First-principles data

Calculations on CsNaTlCl6 (space group Cm) with r2SCAN+rVV10 yield a states at Fermi level with spin-orbit coupling of 0.06 per eV per atom.
With DFT-r2SCAN, we obtain for Mn5PdPt4 (space group Pmmm, #47) a formation energy of -0.72 eV/atom.
Calculations on HfPd2Si (space group Cmcm, #63) with DFT-r2SCAN yield a states at Fermi level with spin-orbit coupling of 0.55 per eV per atom.
Calculations on GaI7Te (space group Pc, #7) with r2SCAN+rVV10 shifted to the HSE06 gap yield a refractive index at 589 nm (nearly perpendicular to the ab plane) of 2.67, a refractive index at 589 nm (at 5° from a) of 2.81 and a refractive index at 589 nm (along b) of 2.85.
With DFT-r2SCAN, we obtain for O9Re2Sr3 (space group R-3m, #166) a states at the Fermi level per eV per atom of its element (Sr 4d) of 0.061, a states at the Fermi level per eV per atom of its element (Re 5d) of 1.34 and a states at the Fermi level per eV per atom of its element (O 2p) of 0.18.
With DFT-r2SCAN, we obtain for FeGa2Hf6 (space group P-62m, #189) a mean Bader charge (Hf) of 0.90 e, a mean Bader charge (Fe) of -2.13 e and a mean Bader charge (Ga) of -1.64 e.
Calculations on F6MgSrV (space group P-31c, #163) with r2SCAN+U yield a formation energy of -3.67 eV/atom.
With r2SCAN+rVV10, we obtain for BrGaHg2 (space group P2_1/m, #11) a states at the Fermi level per eV per atom of its element (Hg 5d) of 0.003, a states at the Fermi level per eV per atom of its element (Ga 4s) of 0.011, a states at the Fermi level per eV per atom of its element (Ga 4p) of 0.093 and a states at the Fermi level per eV per atom of its element (Br 4p) of 0.025.